Compound & Case & Method & Remark & Result \\
\hline
initially bare Si(100), with buckled dimers (p(2×2)), after adding 13.5 F per nm² & one impact of a neutral 35 eV Ar atom, incident along the normal, on a line that passes 0.72 Å from F 1.0 Å above the top and 1.81 Å from Si 0.2 Å below the top, slab at 0 K, depths below the host's highest atom, negative above it & r2SCAN molecular dynamics & one trajectory, not a mean & change in potential energy ΔU at t = 32.2 fs 7.81 eV; change in potential energy ΔU at t = 42.5 fs 14.01 eV; change in potential energy ΔU at t = 77.8 fs 19.38 eV; change in potential energy ΔU at t = 129.4 fs 24.79 eV; change in potential energy ΔU at t = 198.4 fs 19.83 eV; change in potential energy ΔU at t = 258.4 fs 18.01 eV \\
amorphous HfO2 with 2 F substituted for each O at 5.0 per nm², from the bare surface & recoil ejection of HfF5 from the surface, kick along the outward normal to the group HfF5 as a whole with ligands that it shared with its neighbours, which has 1 Hf-F and 4 F-Hf bonds to the surface and whose Hf lies 1.87 Å below the highest atom, 1.19 nm² cell at 0 K, one trajectory after a recoil of 13.05 eV & r2SCAN molecular dynamics & a learned potential made the glass & change in potential energy ΔU at t = 17.03 fs 1.72 eV; change in potential energy ΔU at t = 38.03 fs 3.35 eV; change in potential energy ΔU at t = 59.03 fs 4.55 eV; change in potential energy ΔU at t = 82.43 fs 5.67 eV; change in potential energy ΔU at t = 106.57 fs 6.26 eV; change in potential energy ΔU at t = 130.6 fs 6.41 eV \\
non-crystalline SiO2 with OH, in reconstructed form & recoil ejection of Si(OH) from the surface, kick along the outward normal to the group Si(OH) as a whole, which has 3 Si-O bonds to the surface and whose Si lies 1.69 Å below the highest atom, 1.45 nm² cell at 0 K, one trajectory after a recoil of 25.65 eV & r2SCAN molecular dynamics & a learned potential made the glass & change in potential energy ΔU at t = 5.13 fs 2.92 eV; change in potential energy ΔU at t = 10.38 fs 7.54 eV; change in potential energy ΔU at t = 17.06 fs 11.34 eV; change in potential energy ΔU at t = 24.55 fs 13.90 eV; change in potential energy ΔU at t = 33.16 fs 15.98 eV; change in potential energy ΔU at t = 43.54 fs 17.04 eV \\